Simulation summary

Y2RhSn (P21/m), (010) surface, 3.9 Å film by optB88-vdW -> work function 3.79 eV
SnMn (P6/mmm), (10$\bar{1}$0)-oriented surface, 12.3 Å film by HISS (remark: doubtful) -> work function 4.29 eV
Ag3Sn (I4/mmm), (100) surface, 4.2 Å film by GGA-PBEsol (remark: doubtful: the k-mesh, or the interpolation on it, may be too coarse) -> work function 4.32 eV
CuSbSe (Pmn2$_1$), (100)-oriented surface, 9.6 Å film by v2-sregTM -> work function 4.70 eV
FeN$_4$ (P$\bar{1}$), (110)-oriented surface, 5.3 Å film by r²SCAN -> work function 5.19 eV
AuPdLaGe$_2$ (P4/nmm), (100)-oriented surface, 6.6 Å film by vdW-DF-cx -> work function 3.96 eV
Zn$_6$Zr$_2$Sc (P6/mmm), (10$\bar{1}$0)-oriented surface, 12.8 Å film by vdW-DF2 -> work function 4.65 eV
GaSb, (100) film, about 14 Å thick by rSCAN -> work function 4.43 eV
Sc3Zr2Co2, (001) film, about 15 Å thick (on the ordered crystal's own axes), with Lu for the outermost Sc by GGA-PBEsol -> work function 2.72 eV
Cu$_5$Pd$_7$ (C2/m), (100)-oriented surface, 3.6 Å film by HSE -> work function 4.65 eV
Pt$_3$Ti$_2$ (Cmcm), (001)-oriented surface, 9.2 Å film by HSE -> work function 4.57 eV
Ni$_2$Y$_3$Si$_2$ (Immm), (010)-oriented surface, 8.1 Å film by r²SCAN -> work function 3.25 eV
AlPt$_2$Ti (P4/mmm), (110)-oriented surface, 8.0 Å film by HSE -> work function 4.61 eV
In$_2$CuNi$_2$, thin film exposing the (11$\bar{2}$0) face, about 8 Å thick (on the ordered crystal's own axes), with Sn for the outermost In by BLYP -> work function 3.95 eV
Al3Ge2MnY3 (10-10) (P-62m), 11.9 Å film by GGA-PBEsol (remark: not the ground state) -> work function 3.15 eV
AgPdLa$_2$Ge$_2$ (P$\bar{6}$m2), (11$\bar{2}$0)-oriented surface, 6.6 Å film by GGA-PBEsol -> work function 3.81 eV
GdNi4As2 (P42/mnm), (001) surface, 9.3 Å film by GGA-PBEsol -> work function 4.22 eV
MoSnSe$_3$Te (Pm), 2D form, 1 layer by HSE (remark: doubtful) -> work function 5.60 eV
Mg2Ge (P-62m), (10-10) surface, 12.3 Å film by r2SCAN+SOC -> work function 3.59 eV
ScZrPtPd (F-43m), (110) surface, 7.0 Å film by WC -> work function 3.27 eV
Zr8Sn, (110) film, about 14 Å thick ({100} on the underlying cubic axes), with Ti for the outermost Zr by HSEsol (remark: doubtful) -> work function 3.62 eV
PbSr$_2$Ge$_2$ (Cmmm), (100)-oriented surface, 4.0 Å film by rev-vdW-DF2 -> work function 3.54 eV
Pd4Au3Al (I4/mmm), (100) surface, 4.1 Å film by GGA-PBEsol -> work function 5.25 eV
Cu$_5$Ag$_4$ (P$\bar{1}$), (001)-oriented surface, 5.8 Å film by r²SCAN (remark: doubtful) -> work function 4.14 eV
GaAlGe, (110) film, about 11 Å thick (on the ordered crystal's own axes), with In for the outermost Al by WC -> work function 4.07 eV
Ga$_3$RhSc$_4$ (P4/mmm), (110)-oriented surface, 7.0 Å film by r²SCAN -> work function 3.96 eV
GaNbZr (P4/nmm), (100)-oriented surface, 5.7 Å film by GAM -> work function 3.46 eV
A-type Tb$_2$O$_3$, (0001)-oriented surface, 17.3 Å film by r²SCAN (remark: doubtful: the cell isn't fully relaxed) -> work function 3.53 eV; vs lab value: Tb2O3 (Ia-3): work function 2.1 eV (apparent (Richardson) work function, thermionic emission)
ZnAu$_3$ (P$\bar{6}$m2), (11$\bar{2}$0)-oriented surface, 8.7 Å film by r²SCAN -> work function 4.73 eV
Zr2Sn (P63/mmc), (10-10) surface, 8.7 Å film by r²SCAN -> work function 3.96 eV
Mo2SSe2Te, Cl substituting for S in a sheet, 1 in 6 by TASK (remark: doubtful) -> work function 3.93 eV
Cu$_2$SrSi$_2$ (I4/mmm), (100)-oriented surface, 8.3 Å film by r²SCAN -> work function 3.85 eV